First-principles data

Within PET-MAD-S 1.6 (machine-learned potential), the (100) face of tetragonal BaMgZnGa$_{2}$ (I$\bar{4}$m2, tetragonal) (9.1 Å thick film) is found to have a surface energy of 0.84 J/m^2.
The (010) face of orthorhombic Pb$_{4}$SnSe$_{2}$Te$_{3}$ (Imm2, orthorhombic) (6.3 Å thick film) was studied in DFT-LDA (remark: doubtful: it includes the strain energy of another functional's geometry), where its surface energy equals 0.20 J/m^2.
The (010) face of monoclinic PdNiSn$_{4}$ (P2$_{1}$/c, monoclinic) (10.4 Å thick film) was studied in DFT-LDA (remark: doubtful: it includes the strain energy of another functional's geometry), where its surface energy equals 0.83 J/m^2.
The (010) surface of PbCd2ZnSe4 (Cm) (8.5 Å film) was studied in PET-MAD-S 1.6 (machine-learned potential), where its surface energy equals 0.22 J/m^2.
Within r2SCAN meta-GGA, the (100) face of monoclinic HfTiN$_{2}$ (C2/m, monoclinic) (4.6 Å thick film) is found to have a surface energy of 3.02 J/m^2.
The (010) surface of Ag2CdSiS3Te (Cm) (11.8 Å film) was studied in HSE06 hybrid DFT, where its surface energy equals 0.29 J/m^2.
The (10$\bar{1}$1) face of hexagonal Y$_{3}$Pd$_{3}$Ag$_{2}$ (P6$_{3}$/mcm, hexagonal) (8.8 Å thick film) was studied in HSE06 hybrid DFT (remark: doubtful: it includes the strain energy of another functional's geometry), where its surface energy equals 1.20 J/m^2.
Within HSE06 hybrid DFT, the (010) face of monoclinic Sc$_{3}$Hf$_{2}$ZrN$_{6}$ (C2/m, monoclinic) (9.5 Å thick film) (remark: doubtful: it includes the strain energy of another functional's geometry) is found to have a surface energy of 3.21 J/m^2.